Crystal & Space group & Case & Method & Remark & Result \\
\hline
Al7N3Sb2As2 & P1, #1 & lattice parameters set to Ga7N3Sb2As2 values & r2SCAN & - & mean NN distance 2.164 Å; average distance from the Al site to its first coordination shell 2.133 Å \\
In5AlP6 & Pm, #6 & +2.25% biaxial strain parallel to (010), zero out-of-plane strain & HSE06 & - & mean NN distance 2.524 Å; shortest bond length from In to its first coordination sphere 2.558 Å; longest center-to-vertex distance in the In coordination polyhedron 2.641 Å \\
CuFeCoSnGe & Pmma & spins up-up-down-down & PBEsol & - & mean NN distance 2.465 Å \\
wurtzite-derived ZnSiN2 & - & strained +3.6% in shear between [100] and [010] & HSE06 & - & mean NN distance 1.812 Å; shortest bond length from N to its first coordination sphere 1.729 Å; longest center-to-vertex distance in the N coordination polyhedron 1.758 Å \\
CaPt2As & I-42d, #122 & lattice parameters set to BaPt2As values & r2SCAN & - & mean NN distance 2.666 Å; Ca-site bond length averaged over the 12 nearest neighbours 3.604 Å \\
MnRh2In4 & P4/mmm, #123 & - & r2SCAN & - & mean NN distance 2.754 Å; a-axis lattice constant 4.527 Å; unit-cell parameter c 6.413 Å; In-site bond length averaged over the 12 nearest neighbours 2.997 Å \\
W4Al3 & I4/mmm & on the lattice of V4Al3 & r2SCAN & - & mean NN distance 2.630 Å; W-site bond length averaged over the 9 nearest neighbours 2.668 Å \\
Sr2ZrTaO6 & Fm-3m, #225 & lattice parameters set to Ba2ZrTaO6 values & r2SCAN & - & mean NN distance 2.217 Å; Sr-site bond length averaged over the 12 nearest neighbours 2.934 Å \\
Zr2InN MAX phase & - & strained +2.25% in shear between [0001] and [1-100] & r2SCAN & - & mean NN distance 2.469 Å; shortest bond length from N to its first coordination sphere 2.262 Å; longest center-to-vertex distance in the N coordination polyhedron 2.287 Å \\
Cr3Si-type V3Ni & - & lattice parameters set to V3Ir values & PBEsol & - & mean NN distance 2.439 Å; Ni-site bond length averaged over the 12 nearest neighbours 2.649 Å \\
CdCr2VO6 & R3, #146 & +1% axial strain in the [11-20] direction & r2SCAN & doubtful: the cells may differ in a second way, such as a distortion that only some of them made, so their differences needn't come from the stated change & mean NN distance 1.950 Å; shortest bond length from O to its first coordination sphere 1.835 Å \\
Ga2Si2O7 & C2/m, #12 & lattice parameters set to In2Si2O7 values & PBEsol & - & mean NN distance 1.746 Å; Ga-site bond length averaged over the 6 nearest neighbours 2.137 Å \\
TiRu2Al5 & P2/m & on the lattice of TiNi2Al5 & r2SCAN & - & mean NN distance 2.672 Å; Ru-site bond length averaged over the 12 nearest neighbours 2.707 Å \\
Ta4Au & Fmmm, #69 & +1.6% biaxial strain parallel to (001), zero out-of-plane strain & r2SCAN & - & mean NN distance 2.844 Å; shortest bond length from Au to its first coordination sphere 2.877 Å; longest center-to-vertex distance in the Au coordination polyhedron 3.501 Å \\
SrPbPI & Pmm2, #25 & lattice parameters set to SrPbPBr values & rVV10 & - & mean NN distance 2.872 Å; I-site bond length averaged over the 2 nearest neighbours 3.164 Å \\
Pd5Ni4 & Immm & +2% uniaxial strain along [100], other dimensions held & r2SCAN & - & mean NN distance 2.584 Å; shortest bond length from Pd to its first coordination sphere 2.562 Å; longest center-to-vertex distance in the Pd coordination polyhedron 2.793 Å \\
GaGe & F-43m, #216 & lattice parameters set to SnGe values & r2SCAN & - & mean NN distance 2.653 Å; Ga-site bond length averaged over the 4 nearest neighbours 2.653 Å \\
ZrTaSn2S8 & P2/m, #10 & +2.4% biaxial strain parallel to (100), zero out-of-plane strain & r²SCAN+D3(BJ) & - & mean NN distance 2.526 Å; shortest bond length from Ta to its first coordination sphere 2.447 Å; longest center-to-vertex distance in the Ta coordination polyhedron 2.506 Å \\
Fe3CoPtNi7 & Pmmm, #47 & +1% biaxial strain parallel to (001), zero out-of-plane strain & PBEsol & - & mean NN distance 2.482 Å; shortest bond length from Fe to its first coordination sphere 2.467 Å; longest center-to-vertex distance in the Fe coordination polyhedron 2.579 Å \\
Fe2PdMn6 & C2/m & +1.6% biaxial strain in the (001) plane, other dimensions held & PBEsol & not the ground state; doubtful & mean NN distance 2.415 Å; shortest bond length from Mn to its first coordination sphere 2.375 Å; longest center-to-vertex distance in the Mn coordination polyhedron 2.776 Å \\
CrAs2 & Pnnm, #58 & 90° spiral spin structure & PBEsol & - & mean NN distance 2.444 Å \\
Y2NBi & P4/nmm, #129 & strained +6.75% in shear between [100] and [001] & r2SCAN & - & mean NN distance 2.485 Å; shortest bond length from N to its first coordination sphere 2.208 Å; longest center-to-vertex distance in the N coordination polyhedron 2.425 Å \\
UCo2Ge2 & P4/mmm, #123 & - & PBEsol & - & mean NN distance 2.456 Å; Co-site bond length averaged over the 4 nearest neighbours 2.306 Å \\
L12 CoPt3 & - & under uniaxial strain of +1.5% in the [110] direction, other dimensions fixed & r2SCAN & - & mean NN distance 2.738 Å; shortest bond length from Co to its first coordination sphere 2.738 Å; longest center-to-vertex distance in the Co coordination polyhedron 2.779 Å \\